DFT results

Within PBEsol ΔSCF on r²SCAN+rVV10 geometries, a surface Ni atom (bonded to 4 Si, and to C of the adsorbate; level with the adsorbate-free surface's top heavy atom) beside reacted acetic acid (split into C2H3O (on Ni and Si) and OH (on Si)) on NiSi(010) (clean surface, Pnma indexing, b = shortest axis) (areal coverage of 0.89 per square nanometer) (remark: its lab check passed, but had no case like this; the thin slab distorts; the surface is metastable, as it has a lower form; other products may be lower) is found to have a nickel 2p3/2 core-electron binding energy shift (ΔCEBE) from the same level in the substrate of -0.75 eV.